DFT results

At the transition-state theory on optB88-vdW//r²SCAN+rVV10 level, the reaction Ru(EtCp)(dmpd) → Ru(EtCp)* + dmpd* (Ru(EtCp)(dmpd) = (2,4-dimethylpentadienyl)(ethylcyclopentadienyl)ruthenium) at a full inhibitor layer of acetic acid (bound by AcOH → C2H3O2* + ½ H2; 5.6 per nm²), less one molecule per cell, on clean (100)-oriented TiN surface (cell footprint 1.78 nm², gas pressure set to 10 Pa) (remark: not checked against measurements; a product has no bond to the surface, and might desorb; from a constrained structure, not a true saddle; with estimated vibrations) shows a log10 of the reverse rate constant in s⁻¹ (250 °C) of -2.7.

At the transition-state theory on optB88-vdW//r²SCAN+rVV10 level, the reaction WCl5 → WCl4* + Cl* at a full inhibitor layer of (dimethylamino)trimethylsilane (bound by SiMe3(NMe2) → SiC5H14N* + ½ H2; 2.0 per nm²) on clean (110) surface of tungsten (cell footprint 1.48 nm², gas pressure set to 10 Pa) (remark: not checked against measurements; from a constrained structure, not a true saddle; other bonds change too; the inhibitors move aside, over an unknown barrier; with estimated vibrations) shows a log10 of the reverse rate constant in s⁻¹ (400 °C) of 10.1.

At the transition-state theory on rev-vdW-DF2//r²SCAN+rVV10 level, the reaction O-H* + Hf(NMe2)4 → O-Hf(NMe2)3* + HNMe2 (Hf(NMe2)4 = tetrakis(dimethylamido)hafnium) at a full inhibitor layer of methanesulfonic acid (bound by MeSO3H + OH* → CH3SO3* + H2O; 4.2 per nm²) on amorphous HfO2 with 6.7 OH per nm² (1.19 nm² cell, gas at 10 Pa) (remark: not checked against measurements; a surface atom is drawn up, over an unknown barrier; from a constrained structure, not a true saddle; one patch of a glass that a learned potential made; other bonds change too; the top may be a constrained point on the way into the layer; with estimated vibrations) shows a log10 of the reverse rate constant in s⁻¹ (250 °C) of -1.8.

According to transition-state theory on HSE06-D3(BJ)//r²SCAN+rVV10, the reaction O-H* + Al(iBu)3 → O-Al(iBu)2* + isobutane (Al(iBu)3 = triisobutylaluminium) on amorphous SiO2 with 4.1 OH per nm² (1.45 nm² cell, gas at 10 Pa) (remark: r2SCAN+rVV10 missed its lab check on sticking probabilities; one patch of a glass that a learned potential made; the reference surface relaxed to a lower form; the slab has a lower form) has a log10 of the reverse rate constant in s⁻¹ (250 °C) of -5.6 and a log10 of the reaction probability per collision (250 °C) of 0.0.

At the transition-state theory on r²SCAN+rVV10 level, the reaction Hf(NMe2)4 → C8H23HfN4* + H* (by C-H scission; Hf(NMe2)4 = tetrakis(dimethylamido)hafnium) at a full inhibitor layer of butanal (bound by butanal → C4H7O* + ½ H2; 5.9 per nm²), less one molecule per cell, on clean (110) surface of molybdenum (cell footprint 1.54 nm², gas pressure set to 10 Pa) (remark: not checked against measurements; a product has no bond to the surface, and might desorb; with estimated vibrations) shows a log10 of the reverse rate constant in s⁻¹ (250 °C) of 1.9.

According to transition-state theory on optB88-vdW//r²SCAN+rVV10, the reaction MoCl5 → MoCl4* + Cl* at a full inhibitor layer of trimethoxy(propyl)silane (bound by Si(nPr)(OMe)3 → SiC6H15O3* + ½ H2; 1.9 per nm²), less one molecule per cell, on bare Ru(0001) (1.57 nm² cell, gas at 10 Pa) (remark: not checked against measurements; other bonds change too; with estimated vibrations) has a log10 of the reverse rate constant in s⁻¹ (400 °C) of 8.0.